First-principles data

Task: estimate the r2SCAN+rVV10 result for perovskite TcCaO3.
Answer: D_calc 5.37 g/cc and cohesive energy 5.97 eV per atom

Task: estimate the PBE result for Li2AgBi (F-43m).
Answer: D_calc 6.85 g/cc, E_hull (compound itself excluded from the hull) 3 meV atom⁻¹, cohesive energy 2.43 eV per atom and electronic density of states at the Fermi level N(EF) 0.06 per eV per atom

Task: estimate the PBEsol result for Cr3GeN (P-42_1m).
Answer: D_calc 7.45 g/cc and electronic density of states at the Fermi level N(EF) 0.78 per eV per atom

Task: estimate the r2SCAN result for RuBe2Sr2O7 (P-42_1m).
Answer: D_calc 4.35 g/cc, E_hull (compound itself excluded from the hull) 151 meV atom⁻¹ and cohesive energy 5.41 eV per atom